* LuTeCl (No. 59): r2SCAN+D4 net magnetic moment μ 0.00 Bohr magnetons per atom
* KPb₂Br₅ (No. 140): r2SCAN+rVV10 (remark: without LO-TO splitting) highest-frequency Γ mode without LO–TO splitting 148 1/cm
* LiTc₃Pt₂ (No. 187): r²SCAN calculated density 13.42 g cm⁻³, energy relative to competing phases 205 meV per atom, energy of cohesion 5.50 eV/atom, Fermi-level density of states 0.88 per eV per atom
* KScCl₄ (No. 63): r2SCAN+rVV10 net magnetic moment μ 0.00 Bohr magnetons per atom
* Be2ThF8 (I-4m2): r²SCAN pressure coefficient of the highest zone-center phonon frequency 5.15 cm⁻¹ per GPa, mode Grüneisen parameter of the highest-frequency zone-center phonon 0.39, pressure derivative of the highest Raman-active phonon frequency 5.15 cm⁻¹ per GPa, minimum Grüneisen parameter of zone-center modes above 50 cm⁻¹ -3.70, B (hydrostatic compression) 68 GPa, highest Γ-point phonon frequency without LO–TO splitting 890 1/cm
* Ba₂HgCdTe₄ (No. 11), temperature: 300, bands: hse06, carriers: electrons, doping: 19: strained cells' levels (r2SCAN, without spin-orbit coupling) electron deformation potential 2.9 eV
* BiBr₃ (No. 12): DD-r2SCANH with spin-orbit coupling theoretical bandgap energy 3.18 eV
* CaGaAl (No. 187): r²SCAN calculated density 3.32 g cm⁻³, energy of cohesion 3.28 eV/atom, Fermi-level density of states 0.406 per eV per atom
* Ag₂HgAl₂Se₅ (No. 5): HSE theoretical direct band gap 1.67 eV
* Hf3Mo2ReGe3 (Amm2): isotropic Eliashberg theory in r2SCAN isotropic Eliashberg Tc (r2SCAN) 9.9 K
* Cs₂Se₃S₂ (No. 36): r2SCAN+rVV10 enthalpy of formation -0.73 eV/atom
* Sr3Ca2Au2O8 (Fmmm): r²SCAN high-frequency dielectric constant ε∞ 4.33, minimum optical phonon frequency at q = 0 22 1/cm, highest optical phonon frequency for q → 0 including the nonanalytic term 647 1/cm
* Ge₄Ir₆As₄S₉ (No. 36): r²SCAN volume per atom 17.2 Å^3/atom
* PbHfO₃ (No. 160): r²SCAN r2SCAN high-frequency relative permittivity 5.37
* YMgPd₂ (No. 225), wavelength: 633, thickness: 10: GGA-PBEsol lowest of the three principal plasma energies 6.19 eV, reflectance R at λ = 633 nm 55 %, −Re(ε)/Im(ε) at a wavelength of 633 nm 0.65, CIELAB lightness 75, CIELAB a* 1, b* color value (+ yellow, − blue) 21
* I-AuBr (I41/amd): r2SCAN+D4 effective electron mass mn* in the direction of lowest mass 0.21 m0, largest principal value of the conduction-band effective mass tensor 0.28 m0, DOS effective mass of electrons mde 0.24 m0, splitting between the lowest and next conduction bands at the conduction band minimum 0.12 eV, minimum interband spacing to the next-higher band over near-edge electron states 0.03 eV, smallest principal effective mass of holes 0.30 m0
* KF₃ (No. 166): r2SCAN+rVV10 theoretical bandgap energy 2.77 eV
* sulvanite Cu₃VS₄: r²SCAN high-frequency dielectric constant ε∞ 6.83, minimum optical phonon frequency at q = 0 93 1/cm, highest optical phonon frequency for q → 0 including the nonanalytic term 460 1/cm
* TmRhO₃ (No. 62): r²SCAN calculated density 9.63 g cm⁻³, energy relative to competing phases -47 meV per atom
* Li₅PdCuSi₂ (No. 156): r²SCAN enthalpy of formation -0.37 eV/atom
* Li₂AlCl₅ (No. 4): r2SCAN+rVV10 net magnetic moment μ 0.00 Bohr magnetons per atom
* TlSe-type TlInSe₂: r2SCAN+rVV10 average electron effective mass 0.43 m0
* (HF)₃(NF₃) (No. 1): r2SCAN+rVV10 calculated density 1.95 g cm⁻³, energy relative to competing phases 17 meV per atom, energy of cohesion 2.93 eV/atom
* YAgS₂ (No. 14): r²SCAN volume per atom 22.7 Å^3/atom